Simulation summary

Q: What does DFT-r2SCAN give for Cd₄ZrMg₃(112) (P4/mmm)?
A: The r2SCAN energy change on adsorption of H₂ without dissociation is -0.56 eV.

Task: estimate the DFT-r2SCAN result for the (013) surface of CaLa3O4Se3 (Amm2).
Answer: r2SCAN energy change on adsorption of H₂ without dissociation -0.07 eV

Task: estimate the DFT-r2SCAN result for AgPd₆Nb(001) (P4/mmm).
Answer: r2SCAN energy change on adsorption of H₂ without dissociation -0.37 eV

Task: estimate the DFT-r2SCAN result for Al₂Ga₄O₉(100) (C2/m).
Answer: r2SCAN energy change on adsorption of H₂ without dissociation -0.05 eV

Q: What does DFT-r2SCAN give for the (102) surface of Sc4O (P2/m)?
A: The r2SCAN energy change on adsorption of H₂ without dissociation is -0.05 eV.

Q: What does DFT-r2SCAN give for Nb₂Sr₃O₇(001) (I4/mmm)?
A: The r2SCAN energy change on adsorption of H₂ without dissociation is -0.14 eV.

Q: What does DFT-r2SCAN give for Y₅Ge₄(100) (Cmce)?
A: The r2SCAN energy change on adsorption of H₂ without dissociation is -0.33 eV.

Q: What does DFT-r2SCAN give for Ga₂Mg₆Ba(112) (P4/mmm)?
A: The r2SCAN energy change on adsorption of H₂ without dissociation is -0.07 eV.

Task: estimate the DFT-r2SCAN result for the (010) surface of HoTaO4 (P2/c).
Answer: r2SCAN energy change on adsorption of H₂ without dissociation -0.12 eV

Task: estimate the DFT-r2SCAN result for Mn₁₂Lu₂P₇(101̄0) (P6̄).
Answer: r2SCAN energy change on adsorption of H₂ without dissociation -0.29 eV

Q: What does DFT-r2SCAN give for the (10-14) surface of calcite-type InBO3 (R-3c)?
A: The r2SCAN energy change on adsorption of H₂ without dissociation is -0.15 eV.

Task: estimate the DFT-r2SCAN result for Y₃TlN₂(101̄0) (P6₃/mmc).
Answer: r2SCAN energy change on adsorption of H₂ without dissociation -0.12 eV